Simulation summary

| formula | space group | system | method | remark | result |
|---|---|---|---|---|---|
| Si vacancy near the interface of SiO2 on 4H-SiC(11-20) | - | at a depth of 3.8 Å in the 4H-SiC from interface 2, site bound to 4 C | TASK | one site in one model; the defect moves or rebonds away from this site; the same calculation in HSE06 missed its lab check | thermodynamic transition level ε(+2/+1) relative to the 4H-SiC valence band maximum 1.02 eV; thermodynamic transition level ε(+1/0) relative to the 4H-SiC valence band maximum 1.86 eV; thermodynamic transition level ε(0/-1) relative to the 4H-SiC valence band maximum 0.91 eV |
| 4H-carborundum | P6_3mc, hexagonal | defect pair of a Si monovacancy and As substituting for Si, 4H polytype, charge -1, spin 1, on the quasi-cubic site of Si and the quasi-cubic site of Si, about C1 symmetry, nucleus: Si with 4 C at 1.84 to 1.90 Å, 1.84 Å from the atom with the most spin | r2SCAN on HSE06 geometries | the isotropic part lacks core polarization | isotropic ²⁹Si hyperfine parameter A_iso 14.5 MHz; anisotropic ²⁹Si hyperfine constant b (A∥ = a + 2b) -0.69 MHz |
| organosilicate glass (SiCOH) with CH3/Si = 1/3 (Si30C10O55H30 model) | - | one NH3 molecule, at the transition state in the bottleneck of one simulation cell, within a ring of 10 Si and 10 O, centered 0.9 Å from the nearest atom of the unperturbed glass, shortest contact H···O 2.10 Å | r2SCAN+rVV10 | the glass is a bond-switching model; a lower path may be missing | Bader charge q_mol of the molecule 0.02 e; largest bond distance within the molecule 1.018 angstrom; Δr_max of the host atoms 1.76 angstrom; energy cost of deforming the glass 0.61 eV |
| amorphous InGaZnO4 | - | Ga atom (bonded to 4 O; 3.40 Å from the defect) at interstitial H (charge -1; as H on metal; nearest metals In at 1.9 Å, In at 2.2 Å, Ga at 2.6 Å, Ga at 2.6 Å and Zn at 2.8 Å) | HSE06 on r2SCAN geometries | such values missed their lab check; a learned potential made the glass; usually not the lowest form at this charge; the sign means little, as η is near 1 | quadrupole interaction constant C_Q of the ⁷¹Ga nucleus -21.2 MHz |
| amorphous indium gallium zinc oxide with an atomic ratio of In:Ga:Zn = 3:2:1 | - | Ga atom (neighbours O at 1.85, 1.87, 1.89 and 1.90 Å; nearest metal In at 3.01 Å), defect-free, melt-quenched sample 2 | r2SCAN ΔSCF | not checked against measurements; a learned potential made the glass | ΔBE(Ga 2p) relative to the Ga mean in the defect-free film 0.76 eV |
| diamond cubic Si | Fd-3m | Au on Si's site, charge +1, spin 1, about Cs symmetry, nucleus: Si with 4 Si at 2.35 to 2.36 Å, 5.95 Å from the atom with the most spin, mean of 2 alike | DD-PBE0 on HSE06 geometries | the ground state is unsure | site spin magnetisation (Voronoi-cell integration) 0.029 electrons |
| Ru(0001) slab with an ordered (2×2) overlayer of O adatoms in threefold hcp positions (¼ monolayer) | - | intact adsorbed butanal, surface concentration Γ = 0.99 nm⁻² | r2SCAN on r2SCAN+rVV10 geometries | - | Φ (with adsorbate) 4.62 eV |
| amorphous indium gallium zinc oxide with an atomic ratio of In:Ga:Zn = 5:1:6 | - | O atom (neighbours Ga at 1.86 Å (which has 4 O), Zn at 1.99 Å (4 O), Zn at 2.00 Å (5 O), In at 2.42 Å (6 O); 2.08 Å from the defect) at an O vacancy (charge +2; the missing O was bonded to 2 In and 2 Zn; nearest metals Zn at 2.3 Å, In at 2.4 Å, Zn at 2.5 Å, In at 2.6 Å and Zn at 3.0 Å) | DFT (r2SCAN) | not checked against measurements; a learned potential made the glass; without the cell's charged background, about 0.2 eV higher per unit of positive charge; with the core hole its sign may differ | initial-state oxygen 1s core-electron binding energy minus its mean value in the film without defects 0.41 eV; initial-state contribution to the O 1s binding energy shift, referenced to the same atom with no defect present 0.91 eV |
| single H substituting for one O in amorphous In–Ga oxide of composition In:Ga = 1:2 | - | H attached to Ga at a distance of 1.55 Å, q = +1, no O closer to H than the one at 2.74 Å | DFT (r2SCAN) | a learned potential made the glass; this method's wavenumbers just missed their lab check | frequency of the highest harmonic H mode 1933 cm-1; QTAIM charge of H -0.38 e |
| tantalum disilicide (TaSi2) | P6_222, hexagonal | suspended 0.48 nm diameter [2-1-10]-oriented nanowire, longitudinal transport at 300 K, one 6-atom Ta2Si4 unit per period | PBEsol on rescaled r2SCAN geometries | not checked against measurements; partly reconstructed from the ideal cut | ballistic quantum conductance at ΔE_F = -0.2 eV 0.999 G₀; ballistic quantum conductance at ΔE_F = -0.1 eV 0.982 G₀; ballistic quantum conductance at ΔE_F = +0.1 eV 2.45 G₀; ballistic quantum conductance at ΔE_F = +0.2 eV 2.99 G₀ |
| a parallel bilayer of BN midway between Ab Bc and Ab Ca stacking | - | under a vertical pressure of 0.5 GPa, sites lettered from the bottom, anions in capitals | optB86b-vdW | not checked against measurements; sensitive to the choice of valence shells | energy (enthalpy) relative to Ab Bc stacking 5.07 meV per unit cell; vertical distance between the nearest atomic planes of adjacent layers 3.260 angstrom |
| normal spinel magnesium aluminium oxide | - | As substituting for O | DD-RSH-CAM | - | As–O nearest-neighbour bond length for charge +3 1.89 angstrom; off-center distance of the As dopant, charge state +3 1.07 angstrom; As–Mg nearest-neighbour bond length for charge +1 2.40 angstrom; off-center distance of the As dopant, charge state +1 0.65 angstrom; As–Al nearest-neighbour bond length for charge 0 2.34 angstrom; off-center distance of the As dopant, charge state 0 0.54 angstrom |
| corundum (aluminium oxide) | - | Ir in an interstitial position, spin magnetic moments of 0 and 1 μB in charge states +3 and +2, respectively, metastable in charge state +2 | DFT (r2SCAN) | the same atoms are lower as another defect; such energies were too low in their lab check | vertical luminescence energy for conduction-band electron capture, initial defect charge +3 1.55 eV; vertical photoionization energy for electron emission from charge state +2 5.18 eV; E_em^vert (h⁺ capture, initial q = +2) 1.97 eV; vertical photoionisation energy for hole release from charge state +3 5.60 eV |
| α-cristobalite SiO2(101) with 2.4 OSiMe3 and 2.4 OH per nm² | - | recoil ejection of CH3 from the surface, whole CH3 group kicked along the outward surface normal, 1 C–Si bond to the surface, group's C atom 1.00 Å below the topmost atom, 1.63 nm² cell, 0 K | DFT (r2SCAN) | not checked against measurements | unrelaxed binding energy of CH3 (cost of removal as a neutral unit, all atoms fixed) 4.26 eV |
| O atom elimination from ScOF upon gas-phase electron capture to leave the ScF⁻ anion | - | - | PBE0-D3(BJ)//ωB97X-D3(BJ) | not checked against measurements | minimum energy thermochemically required for the reaction at 0 K 5.74 eV |
| Heusler Cu2ZrAl | - | - | r2SCAN + SOC | not checked against measurements | λ_ep 0.384; transport e-ph coupling strength λ_tr 0.453; ω_ln (log-averaged phonon frequency) 12.3 meV |